According to r2SCAN+SOC, titanium-site tin in Ti3N (R-3c) (1 of 24 replaced) (remark: doubtful: it includes the strain energy of another functional's geometry) has a substitution energy of 1.67 eV.

According to PET-OMat-S (machine-learned potential), Zn substituting for Al (next to 12 Al) in NiAl7 (Fm-3m) (1 in 28) has a substitution energy of 0.15 eV.

According to SCAN+rVV10, iodine-site bromine in NaH2I (P21/m) (1 of 8 replaced) (remark: doubtful: it includes the strain energy of another functional's geometry) has a substitution energy of -0.54 eV.

At the r2SCAN level, scandium-site tantalum in ScTe (P63/mmc) (1 of 16 replaced) (remark: doubtful: two programs disagree under PBEsol) shows a substitution energy of 3.48 eV.

According to PET-OMat-S (machine-learned potential), Se substituting for Cl in Rb2GeCl4Br2 (I4/mmm) (1 in 16) has a substitution energy of 2.56 eV.

According to r2SCAN+D4+SOC, phosphorus-site selenium (3-fold site) in CsCdInP2 (C2/m) (1 of 12 replaced) (remark: doubtful) has a substitution energy of -0.70 eV.

At the r2SCAN level, arsenic-site selenium in Sc2AsSb (P4/mmm) (1 of 8 replaced) shows a substitution energy of -1.04 eV.

According to HSE06, cobalt-site nickel in HfCoSi (P4/nmm) (1 of 8 replaced) (remark: doubtful: it includes the strain energy of another functional's geometry) has a substitution energy of -0.40 eV.

At the HSE06 level, Ga substituting for In in delafossite CuInO2 (R-3m) (1 in 7) (remark: doubtful: it includes the strain energy of another functional's geometry) shows a substitution energy of -0.52 eV.

According to PBEsol, Li substituting for B in wurtzite BP (P63mc) (1 in 24) has a substitution energy of 3.53 eV.

At the r2SCAN+rVV10 level, tin-site copper in SnSb2Te4 (R-3m) (1 of 4 replaced) shows a substitution energy of 1.01 eV.

According to HSE06, Te substituting for P (4-fold site) in RbZn4P3 (R-3m) (1 in 12) has a substitution energy of 0.34 eV.

At the rev-vdW-DF2 level, Y substituting for Ca (8-fold site) in Ca2Ir2GaSi (P4mm) (1 in 8) (remark: doubtful: it includes the strain energy of another functional's geometry) shows a substitution energy of -0.43 eV.

At the OFR2 level, cesium-site potassium in Cs2ThCl6 (Fm-3m) (1 of 8 replaced) (remark: doubtful: it includes the strain energy of another functional's geometry) shows a substitution energy of 0.56 eV.

According to HSE06, Ga substituting for Ge in GeTe2 (I-4) (1 in 10) (remark: doubtful: it includes the strain energy of another functional's geometry) has a substitution energy of -0.36 eV.

At the PET-OMAD-S (machine-learned potential) level, In substituting for Cd (site 4 of 4) in CdZnO2 (Cm) (1 in 8) shows a substitution energy of -0.91 eV.

According to r2SCAN, nitrogen-site oxygen (site 2 of 3) in In6N3PAs2 (Cm) (1 of 9 replaced) (remark: doubtful) has a substitution energy of -2.53 eV.

At the HSE06 level, calcium-site cadmium in Ca2MgPd3Sb4 (P-4m2) (1 of 8 replaced) shows a substitution energy of 2.89 eV.

According to r2SCAN, sulfur-site antimony (site 1 of 3) in MgZn5S3Te3 (P3m1) (1 of 9 replaced) has a substitution energy of 2.48 eV.

At the r2SCAN level, Cr substituting for In in InN (F-43m) (1 in 16) (remark: doubtful) shows a substitution energy of -0.40 eV.

According to r2SCAN, gold-site platinum in ZrAu (P4/mmm) (1 of 16 replaced) has a substitution energy of -0.86 eV.

At the SevenNet-l3i5 (machine-learned potential) level, antimony-site silicon (site 3 of 4) in In5Ga2Sb7 (I-4m2) (1 of 14 replaced) shows a substitution energy of 0.68 eV.

According to r2SCAN+SOC, arsenic-site sulfur in In4PAsSb2 (Amm2) (1 of 4 replaced) has a substitution energy of 0.01 eV.

At the HSE06 level, strontium-site lanthanum in SrCaGe (P31m) (1 of 9 replaced) (remark: doubtful: it includes the strain energy of another functional's geometry) shows a substitution energy of 0.14 eV.